Compound & Symmetry & System & Method & min. optical phonon freq. at Γ (imag. as negative) [cm^-1] \\
\hline
C₇Si₆Sn & R3m & - & PET-MAD-S 1.6+D3(BJ) (machine-learned potential) & 84.56 \\
CuFe₂O₄ & Fd3̄m & - & PET-OMat-S (machine-learned potential) & 131.8 \\
Li3AgBr4 & R-3m & - & SevenNet-l3i5+D3(BJ) (machine-learned potential) & 35.73 \\
AlPdYZn & F4̄3m & - & MACE-MPA-0 (machine-learned potential) & 76.72 \\
AlSbSe₂Te & R3m & constrained to the SbScSe₂Te lattice & PET-OMAD-S+D3(BJ) (machine-learned potential) & 50.20 \\
GeN₂Zn & R3m & - & PW91 & 114.0 \\
As₂AuBaIn & P3m1 & uniaxial strain ε = -1.5% along [0001] & MACE-MPA-0 (machine-learned potential) & 46.06 \\
AuNaTe & P6₃/mmc & uniaxial strain ε = -0.5% along [0001] & PBE & 10.34 \\
ordered Al₀.₂₅In₀.₇₅As & P4̄3m & - & r²SCAN & 54.26 \\
P₂PbSn & R3m & under biaxial strain of +1.5% in the (0001) plane & PBE+D3(BJ) & 35.54 \\
Mg₂N₄SiSn & C2 & - & SevenNet-l3i5 (machine-learned potential) & 112.2 \\
HfSSe & C2/m & P = 3 GPa & PBE+D3(BJ) & 58.81 \\